Calculations on Ba2Sc2O5 (Pbam) with HSE06 yield an E$_f$ of -3.25 eV/atom.
Calculations on UBr₃F (No. 12) with r2SCAN+D4 yield a ρ of 5.56 g/cm³ and a signed distance to the hull of all other phases (positive above) of 30 meV/atom.
Calculations on BT4 (Pmmn) with r2SCAN+rVV10 yield an atomic volume of 12.3 A^3/atom.
With r2SCAN, from the Fermi surface, we obtain for LaCo8Si5 (I4/mcm) a mean plasma energy ħω_p of 2.16 eV.
Calculations on CuNiSe$_2$ (010) (P$\bar{1}$) with r2SCAN yield a surface formation energy of 0.38 J/m^2.
Calculations on VPd3 (Pm-3m) with r2SCAN yield a ρ of 10.51 g/cm³, a signed distance to the hull of all other phases (positive above) of 7 meV/atom, a cohesive energy per atom of 4.51 eV/atom and a N(E$_F$) of 0.55 per eV per atom.
With r2SCAN+rVV10, we obtain for Ba$_3$Au$_4$Sb$_4$ (40$\bar{1}$) (C2/m) a surface formation energy of 0.66 J/m^2.
Calculations on spinel cobalt(II) chromite (Fd$\bar{3}$m) with r2SCAN+rVV10 yield a total magnetic moment per atom of 0.43 μB per atom. In the lab, it shows a saturation moment per atom of 0.0257 μB (spinel, 0 K).
With r2SCAN, we obtain for the (311) surface of Y5Ru2 (C2/c) a surface formation energy of 1.16 J/m^2.
Calculations on Mg8Cd15SnS24 (P1) with r2SCAN yield a r2SCAN electronic dielectric constant of 4.91.
With r2SCAN+rVV10, we obtain for B2Te3 (Imm2) a theoretical bandgap energy of 0.00 eV.
Calculations on CuAs$_2$O$_6$ (001) (C2/m) with r2SCAN+U yield a surface formation energy of 0.73 J/m^2.